Simulation summary

Formula	Symmetry	System	Functional	Remark	Result	expt.
AuCu2Si	Pmmm, No. 47	197Au Mössbauer spectrum	DFT (r2SCAN)	-	quadrupole splitting (Au) 0.33 mm/s; field gradient Vzz (Au) 2.79 ×10²¹ V/m²; field gradient's asymmetry (Au) 0.82	-
AgAuSb2Sr2	P-6m2, No. 187	-	r²SCAN+rVV10	-	field gradient Vzz (Au) 38.0 ×10²¹ V/m²; field gradient's asymmetry (Au) 0.00; quadrupole coupling size (Au) 502 MHz; highest NQR line (Au) 251 MHz	-
GaIrNiSc	I-4m2, No. 119	-	DFT (r2SCAN)	-	field gradient Vzz (Ir) 6.02 ×10²¹ V/m²; field gradient's asymmetry (Ir) 0.00; quadrupole coupling size (Ir) 119 MHz; highest NQR line (Ir) 59.4 MHz	-
MgO5RhSr2	Cmc2_1, No. 36	-	r²SCAN shifted to the HSE06 gap	-	direct absorption at 589 nm 16 per μm	-
As3NaZn4	R-3m, No. 166	-	HSE06+SOC	-	undoped Seebeck coefficient with scattering by density of states (300 K) 787 μV/K	-
MnMoPd4	P4/mmm, No. 123	-	r²SCAN+SOC	-	orbital moments (spins along c, Mn) 0.014 μB; orbital moments (spins along a, Mn) 0.015 μB	-
Ba2Ga3MgZn4	P-4m2, No. 115	-	DFT (r2SCAN)	-	quadrupole coupling size (Mg) 1.25 MHz; highest NQR line (Mg) 0.375 MHz	-
Ca2Ge4IrRh	Amm2, No. 38	-	DFT (r2SCAN)	-	field gradient's asymmetry (Rh) 0.22; field gradient Vzz (Ir) -12.6 ×10²¹ V/m²; field gradient's asymmetry (Ir) 0.61; quadrupole coupling size (Ir) 248 MHz; highest NQR line (Ir) 131 MHz	-
GaPt2SbTi2	I-42d, No. 122	-	HSE06+SOC	-	undoped Seebeck coefficient (a, 600 K) -138 μV/K; undoped Seebeck coefficient (a, 900 K) -157 μV/K; undoped Seebeck coefficient (c, 900 K) 106 μV/K	-
AuCaLaRh	Amm2, No. 38	-	DFT (r2SCAN)	-	quadrupole coupling size (La) 10.6 MHz; field gradient Vzz (Au) 15.6 ×10²¹ V/m²; field gradient's asymmetry (Au) 0.46	-
BiFeO	P2/c, No. 13	-	r²SCAN+rVV10	-	states at the Fermi level per eV per atom of its element (Bi 6s) 0.023; states at the Fermi level per eV per atom of its element (Bi 6p) 0.25; states at the Fermi level per eV per atom of its element (Fe 3d) 0.48; states at the Fermi level per eV per atom of its element (O 2p) 0.032	-
IrS2SeY4	P2/m, No. 10	-	DFT (r2SCAN)	-	field gradient Vzz (Ir) -12.7 ×10²¹ V/m²; field gradient's asymmetry (Ir) 0.06; quadrupole coupling size (Ir) 250 MHz; highest NQR line (Ir) 125 MHz	-
FeSi3Y	Cmmm, No. 65	-	r²SCAN+SOC	-	orbital moments (spins along a, Fe) 0.056 μB; orbital moments (spins along c, Fe) 0.048 μB	-
InS3Sc	Cmc2_1, No. 36	-	r²SCAN+SOC	-	undoped Seebeck coefficient with scattering by density of states (900 K) 951 μV/K	-
ScPuNSe2	P4/nmm	-	DFT (r2SCAN)	-	nearest neighbours (Pu–N) 2.25 Å; nearest neighbours (Sc–Se) 2.52 Å	-
AgMgVO4	Pnma	electrons	HSE06+SOC	-	highest power factor over relaxation time (with a coefficient of at least 100 microvolt per K, 300 K) 4.5 ×10¹⁰ W/(m K² s)	-
AuCaMg	Pnma, No. 62	-	DFT (r2SCAN)	-	field gradient Vzz (Au) -14.0 ×10²¹ V/m²; field gradient's asymmetry (Au) 0.83; quadrupole coupling size (Au) 185 MHz; highest NQR line (Au) 102 MHz	-
Sr5Zn	C2/m, No. 12	-	DFT (r2SCAN)	-	field gradient Vzz (Zn) 1.48 ×10²¹ V/m²; field gradient's asymmetry (Zn) 0.89; quadrupole coupling size (Zn) 4.38 MHz; highest NQR line (Zn) 1.18 MHz	-
AuRuSb6	C2/m, No. 12	197Au Mössbauer spectrum	r²SCAN+rVV10	-	quadrupole splitting (Au) -0.14 mm/s; field gradient Vzz (Au) -1.28 ×10²¹ V/m²; field gradient's asymmetry (Au) 0.60	-
monoclinic TiO	C2/m	-	r²SCAN+U	-	energy of formation -2.6 eV per atom	formation enthalpy = -542.7 kJ/mol (monoclinic, 298 K)
YIn3 on CdZnTe2(001)	-	-	r²SCAN with HSE06 band edges	this method failed its lab check	electron barrier 0.00 eV; hole barrier 1.48 eV	-
t-HfO2(101) grown on rhombohedral Sb2TeSe2(0001)	-	-	r²SCAN+rVV10	-	interface dipole 0.20 eV	-
film of tetragonal NbP(001) on tetragonal BPO4(100)	-	-	r²SCAN+rVV10 with HSE06 band edges	this method failed a lab check: a barrier's change between two metals on one substrate	electron barrier 2.50 eV; hole barrier 7.14 eV	-
PbI2 on ZrNBr	-	-	HSE06 with a spin-orbit shift	-	calculated lower sheet's gap 2.579 eV; calculated upper sheet's gap 2.450 eV	-
monoclinic GeP	C2/m	Se on P's site, site 4i at 0.04 0 0.33	hybrid DFT (HSE06)	further charges may be stable	transition level above valence band (+1/-1) 0.85 eV; transition level below conduction band (+1/-1) 0.27 eV	-
Cl8Fe2PdRb	C2/m, No. 12	-	r²SCAN+U+rVV10 shifted to the HSE06 gap	-	refractive index at 589 nm 1.48	-
Al2Ba2Pt	R-3m, No. 166	-	DFT (r2SCAN)	-	energy of formation -0.7 eV per atom	-
Fe6IrPt5	Immm, No. 71	193Ir Mössbauer spectrum	DFT (r2SCAN)	-	quadrupole splitting (Ir) 0.43 mm/s; field gradient Vzz (Ir) 2.77 ×10²¹ V/m²; field gradient's asymmetry (Ir) 0.28	-
I41md NbP(001) on Pnnm FeSe2(010)	-	-	r²SCAN+rVV10	-	interface dipole -0.30 eV	-
Cu2Ga2Pt2Zn	C2/m, No. 12	-	DFT (r2SCAN)	-	field gradient Vzz (Pt) 9.76 ×10²¹ V/m²; field gradient's asymmetry (Pt) 0.96	-
C16H17N3O4	P-1, No. 2	point defect V_{H}, chemical potentials from equilibrium with the compound's decomposition products, position 2i, (x, y, z) = (0.19, 0.44, 0.7)	r²SCAN+rVV10 with HSE06 band edges	-	formation energy with Fermi level at valence band top (charge +1) 1.19 eV	-
MoO2F2	Cmcm	-	r²SCAN+rVV10 and r²SCAN	-	electron polaron mass 1.8 m_e	-